First-principles data

Ca4Zn3Ge [R-3m]; r2SCAN meta-GGA; states at the Fermi level 0.65 per eV per atom
La2Ni4IrGe3 [P-4m2, no. 115]; r2SCAN meta-GGA; states at the Fermi level 0.82 per eV per atom
ScV6Ge6 [P6/mmm]; r2SCAN meta-GGA; states at the Fermi level 0.23 per eV per atom
Ba5InGa2 [I4/mcm, no. 140]; r2SCAN meta-GGA; states at the Fermi level 1.00 per eV per atom